DFT (r2SCAN) gives orthorhombic Al5Mn6Ti (space group Immm) an electrons per atom (filled shells, Ti 3d) of 3.0, a band centre from the Fermi level (filled shells, Ti 3d) of -1.82 eV, an electrons per atom (filled shells, Mn 3d) of 5.8, a band centre from the Fermi level (filled shells, Mn 3d) of -2.87 eV, an electrons per atom (filled shells, Al 3p) of 2.6 and a band centre from the Fermi level (filled shells, Al 3p) of -3.74 eV.
DFT (r2SCAN) predicts that rhombohedral PtPdF6 (space group R-3) has a hole mass (in the ab plane) of 3.7 m_e and a hole mass (along c) of 3.2 m_e.
DFT (r2SCAN) predicts that hexagonal In4Ag3 (space group P6/mmm) has a width of hyperbolic range of 0.00 eV and a mean interband ε2 from 800 to 2500 nm of 65.
r2SCAN+rVV10 gives C15 Bi2K a mean Bader charge (K) of 0.76 e and a mean Bader charge (Bi) of -0.38 e.
DFT (r2SCAN) gives rhombohedral Al4PtRu3 (space group R-3m) a mean Bader charge (Ru) of -2.05 e, a mean Bader charge (Pt) of -2.34 e and a mean Bader charge (Al) of 2.12 e.
DFT (r2SCAN) gives monoclinic TaNaSiO5 (space group C2/c) a quadrupole coupling size (Ta) of 1665 MHz, a highest NQR line (Ta) of 338 MHz, a field gradient Vzz (Si) of -0.78 ×10²¹ V/m² and a field gradient's asymmetry (Si) of 0.17.
r2SCAN+U predicts that monoclinic CrLi5O4 (space group P2/m) has a Neel temperature of 8.9 K, a mean field temperature of 21 K, a Curie Weiss temperature of -23 K, a magnon bandwidth of 3.1 meV, a fastest magnon speed of 1.3 km/s and a slowest magnon speed of 0.66 km/s.
r2SCAN+rVV10 predicts that monoclinic CaKPSe4 (space group P21/m) has a field gradient Vzz (K) of 1.06 ×10²¹ V/m², a field gradient's asymmetry (K) of 0.50, a quadrupole coupling size (K) of 1.54 MHz, a highest NQR line (K) of 0.801 MHz, a field gradient Vzz (Ca) of 1.57 ×10²¹ V/m² and a field gradient's asymmetry (Ca) of 0.79.